Calculated properties

At the r²SCAN level, cubic InPtIrMg (F-43m, no. 216) shows a ħω_p of 5.57 eV, a root-mean-square Fermi velocity of 6.21 ×10⁵ m/s and a resistivity–mean free path product (ρλ) of 12.5 ×10⁻¹⁶ Ω m².
At the r²SCAN level, cubic CoFeTi2 (Fm-3m, no. 225) shows a ħω_p of 4.51 eV, a root-mean-square Fermi velocity of 4.79 ×10⁵ m/s, a resistivity–mean free path product (ρλ) of 11.9 ×10⁻¹⁶ Ω m² and a spin polarization P of the electric current of 70 %.
At the r²SCAN level, Ba2PtSi3 (Fmmm) shows a ħω_p of 2.79 eV, a root-mean-square Fermi velocity of 3.78 ×10⁵ m/s, a resistivity–mean free path product (ρλ) of 27.7 ×10⁻¹⁶ Ω m², a lowest free-carrier plasma energy of 1.43 eV, a maximum Drude plasma frequency of 3.33 eV and a product of resistivity and electron mean free path along the most favourable axis of 19.9 ×10⁻¹⁶ Ω m².
At the r²SCAN level, rhombohedral Y4NS2 (R-3m, no. 166) shows a ħω_p of 2.66 eV, a root-mean-square Fermi velocity of 4.67 ×10⁵ m/s, a resistivity–mean free path product (ρλ) of 33.9 ×10⁻¹⁶ Ω m², a lowest free-carrier plasma energy of 1.74 eV, a maximum Drude plasma frequency of 3.01 eV and a product of resistivity and electron mean free path along the most favourable axis of 26.8 ×10⁻¹⁶ Ω m².
At the r²SCAN level, orthorhombic Ga8Cu3Lu3 (Immm, no. 71) shows a ħω_p of 3.18 eV, a root-mean-square Fermi velocity of 4.62 ×10⁵ m/s, a resistivity–mean free path product (ρλ) of 26.0 ×10⁻¹⁶ Ω m², a lowest free-carrier plasma energy of 3.06 eV, a maximum Drude plasma frequency of 3.39 eV and a product of resistivity and electron mean free path along the most favourable axis of 22.6 ×10⁻¹⁶ Ω m².
At the r²SCAN level, tetragonal In5Rh (I4/mcm, no. 140) shows a ħω_p of 3.90 eV, a root-mean-square Fermi velocity of 5.68 ×10⁵ m/s, a resistivity–mean free path product (ρλ) of 19.8 ×10⁻¹⁶ Ω m², a lowest free-carrier plasma energy of 3.46 eV, a maximum Drude plasma frequency of 4.67 eV and a product of resistivity and electron mean free path along the most favourable axis of 14.0 ×10⁻¹⁶ Ω m².
According to r²SCAN, tetragonal Co3Ti2 (I4/mmm, no. 139) has a ħω_p of 4.01 eV, a root-mean-square Fermi velocity of 3.68 ×10⁵ m/s, a resistivity–mean free path product (ρλ) of 11.8 ×10⁻¹⁶ Ω m², a lowest free-carrier plasma energy of 3.47 eV, a maximum Drude plasma frequency of 4.26 eV and a product of resistivity and electron mean free path along the most favourable axis of 10.6 ×10⁻¹⁶ Ω m².
At the r²SCAN level, monoclinic PdNi3TiHf2As4 (Pm, no. 6) shows a ħω_p of 1.00 eV, a root-mean-square Fermi velocity of 1.94 ×10⁵ m/s, a resistivity–mean free path product (ρλ) of 105 ×10⁻¹⁶ Ω m², a lowest free-carrier plasma energy of 0.79 eV, a maximum Drude plasma frequency of 1.11 eV and a product of resistivity and electron mean free path along the most favourable axis of 79.7 ×10⁻¹⁶ Ω m².
At the r²SCAN level, hexagonal AlCoHf (P-62m, no. 189) shows a ħω_p of 2.64 eV, a root-mean-square Fermi velocity of 2.69 ×10⁵ m/s, a resistivity–mean free path product (ρλ) of 21.1 ×10⁻¹⁶ Ω m², a lowest free-carrier plasma energy of 2.16 eV, a maximum Drude plasma frequency of 3.41 eV and a product of resistivity and electron mean free path along the most favourable axis of 14.6 ×10⁻¹⁶ Ω m².
At the r2SCAN+rVV10 level, orthorhombic AgCaSrTe3 (Cmcm, no. 63) shows a ħω_p of 2.08 eV, a root-mean-square Fermi velocity of 3.13 ×10⁵ m/s, a resistivity–mean free path product (ρλ) of 36.8 ×10⁻¹⁶ Ω m², a lowest free-carrier plasma energy of 1.71 eV, a maximum Drude plasma frequency of 2.42 eV and a product of resistivity and electron mean free path along the most favourable axis of 27.3 ×10⁻¹⁶ Ω m².
At the r²SCAN level, cubic AuCo6La12 (Im-3, no. 204) shows a ħω_p of 1.96 eV, a root-mean-square Fermi velocity of 2.11 ×10⁵ m/s, a resistivity–mean free path product (ρλ) of 30.1 ×10⁻¹⁶ Ω m² and a spin polarization P of the electric current of 5 %.
According to r²SCAN, LaIrIn4Ga (P4/mmm) has a ħω_p of 4.89 eV, a root-mean-square Fermi velocity of 8.09 ×10⁵ m/s, a resistivity–mean free path product (ρλ) of 17.4 ×10⁻¹⁶ Ω m², a lowest free-carrier plasma energy of 4.26 eV, a maximum Drude plasma frequency of 5.17 eV and a product of resistivity and electron mean free path along the most favourable axis of 15.5 ×10⁻¹⁶ Ω m².
According to r²SCAN, monoclinic GaIn5Mg6 (C2/m, no. 12) has a ħω_p of 7.77 eV, a root-mean-square Fermi velocity of 12.1 ×10⁵ m/s, a resistivity–mean free path product (ρλ) of 10.4 ×10⁻¹⁶ Ω m², a lowest free-carrier plasma energy of 6.86 eV, a maximum Drude plasma frequency of 8.19 eV and a product of resistivity and electron mean free path along the most favourable axis of 9.60 ×10⁻¹⁶ Ω m².
At the r²SCAN level, tetragonal Al4Au3Ca2Ge (P-4m2, no. 115) shows a ħω_p of 5.13 eV, a root-mean-square Fermi velocity of 7.05 ×10⁵ m/s, a resistivity–mean free path product (ρλ) of 13.7 ×10⁻¹⁶ Ω m², a lowest free-carrier plasma energy of 3.44 eV, a maximum Drude plasma frequency of 5.80 eV and a product of resistivity and electron mean free path along the most favourable axis of 10.9 ×10⁻¹⁶ Ω m².
According to r²SCAN, hexagonal Zr6GeP2 (P-62m, no. 189) has a ħω_p of 2.01 eV, a root-mean-square Fermi velocity of 3.39 ×10⁵ m/s, a resistivity–mean free path product (ρλ) of 43.9 ×10⁻¹⁶ Ω m², a lowest free-carrier plasma energy of 1.99 eV, a maximum Drude plasma frequency of 2.05 eV and a product of resistivity and electron mean free path along the most favourable axis of 43.4 ×10⁻¹⁶ Ω m².
At the r²SCAN level, rhombohedral IrSrAs2 (R-3m, no. 166) shows a ħω_p of 3.68 eV, a root-mean-square Fermi velocity of 5.20 ×10⁵ m/s, a resistivity–mean free path product (ρλ) of 20.0 ×10⁻¹⁶ Ω m², a lowest free-carrier plasma energy of 2.69 eV, a maximum Drude plasma frequency of 4.09 eV and a product of resistivity and electron mean free path along the most favourable axis of 16.5 ×10⁻¹⁶ Ω m².